According to r2SCAN meta-GGA, a KNaPrNbO5(001) slab [No. 129] (top layer half a layer of K, then O, from the bulk band edges) (remark: 4f levels left out) has a CBM depth below vacuum of 0.60 eV.
According to HSE06 hybrid DFT, calcium mercury chloride (Ca3HgCl8) [No. 166] has a calculated single-layer band gap of 4.10 eV.
At the r2SCAN meta-GGA level, the (110) surface of Y3TaO7 [C2221] (ending in O over O, O and O, from the bulk band edges) shows a CBM depth below vacuum of 3.01 eV.
At the DD-RSH-CAM level, F replacing S (FS) in zirconium oxide sulfide [No. 198] shows a (+/0) defect level above the top of the valence band of 3.79 eV and a (+/0) defect level below the bottom of the conduction band of 0.05 eV.